Computed values

Formula  System  Theory  Remark  ΔE of ligand uptake [eV]
fluorinated (-111) facet of m-HfO₂ carrying 18.3 F per square nanometre  reaction Hf(hfac)3* + F* + Hhfac(g) → Hf(hfac)4* + HF(g) at a top Hf atom (originally bonded to 6 F; already out on the surface, 6.3 Å from its lattice site), 1.31 nm² cell of a rebuilt version of the surface  ωB97M-V//r²SCAN+rVV10  not checked against measurements; crowded by its periodic images; the surface has many rebuilt forms, and lower ones may exist; the surface is metastable, as it has a lower form  0.18
α-AlF₃(01-12) at its sixfold-coordinated site  reaction Al(CF3COO)* + F* + CF3COOH(g) → Al(CF3COO)2* + HF(g) at a top Al atom (originally bonded to 6 F), lateral cell area of 1.92 nm²  HSE06-D3(BJ)//r²SCAN+rVV10  not checked against measurements; a state may be metastable  0.11
(100) HfF₄ with one additional HfF₄ unit  reaction Hf(OCH3)2* + F* + Si(CH3)3(OCH3)(g) → Hf(OCH3)3* + SiF(CH3)3(g) at the added Hf atom (originally bonded to 6 F), lateral cell area of 1.52 nm²  RPBE//r²SCAN+rVV10  not checked against measurements  -0.55